At the PBEsol level, the band of the O-H stretch of weakly hydrogen-bonded OH bonded to Si (the 2nd highest in wavenumber of 3 such; one mode per cell) at the reacting site after the step O-H* + HfI4 → O-HfI3* + HI on α-cristobalite SiO2(101) slab bearing 4.9 single silanols (≡Si-OH) per square nanometer of surface (supercell cross-section 1.6 nm²) (remark: not checked against measurements; the product may have lower forms; rough, from few k-points) shows an I_IR per cell (in-plane, x + y) of 410 km/mol.

At the r2SCAN+rVV10 level, the band of the rock of PH2 bonded to Ge (one mode per cell) at the reacting site after the step PH3(g) → PH2* + H* (at two bonded surface atoms (bare Ge and bare Ge)) on Si(110) with adsorbed H covering the rest of the surface (supercell cross-section 1.3 nm²) (remark: not checked against measurements; the product may have lower forms) shows an infrared band strength per cell for out-of-plane polarisation of 0.0 km/mol.

At the rev-vdW-DF2 level, the band of the C-N stretch of NH bonded to C and Si (mixed with the rock of CH3 bonded to C; Si-N stretch of NH bonded to C and Si; one mode per cell) at the reacting site before the step O-SiH2(NHtBu)* + H2O → O-SiH2(OH)* + tBuNH2 (earlier: SiH2(NHtBu)2 binds at O-H and loses NHtBu as tBuNH2) on amorphous InGaZnO4 surface carrying 6.9 × 10¹⁴ OH/cm² (supercell cross-section 1.2 nm²) (remark: not checked against measurements; one small patch, and a learned potential made the glass) shows an infrared band strength per cell for out-of-plane polarisation of 3.7 km/mol.

According to PBEsol, the band of the rock of CH3 bonded to N (the lower in wavenumber of 2 such; 2 modes per cell) at the reacting site before the step N-Hf(NH2)(NEtMe)2* + NH3 → N-Hf(NH2)2(NEtMe)* + HNEtMe (earlier: Hf(NEtMe)4 binds at N-H and loses NEtMe as HNEtMe, then NH3 replaces the grafted group's NEtMe with NH2, releasing HNEtMe) on β-Si3N4(0001) (NH2: 6.0 nm⁻², NH: 6.0 nm⁻²) (supercell cross-section 1.5 nm²) (remark: not checked against measurements) has an infrared band strength per cell for out-of-plane polarisation of 1.2 km/mol.

According to PBEsol, the band of the antisymmetric deformation of CH3 bonded to Si (the lower in wavenumber of 2 such; 5 modes per cell) at the reacting site after the step SiMe3Cl → SiMe3* + Cl* on pristine (0001) facet of alpha-Al2O3 (supercell cross-section 1.4 nm²) (remark: not checked against measurements; other bonds also changed, which the equation doesn't show; the product may have lower forms; rough, from few k-points) has an I_IR per cell (in-plane, x + y) of 17 km/mol.